Simulation summary

Q: What does RPBE ΔSCF on r2SCAN+rVV10 geometries give for a surface Co atom (bonded to 9 Co, and to Ga of the adsorbate; 0.2 Å above the adsorbate-free surface's top heavy atom; one of 3 alike) beside intact adsorbed GaEt3 on bare Co(0001) slab (coverage 1.19 per nm²) (remark: its lab check passed, but had no case like this; at best metastable, as a reacted form is lower; about the mean of a spin-split line)?
A: The Co 2p3/2 chemical shift referenced to the substrate's own Co 2p3/2 line is -0.16 eV.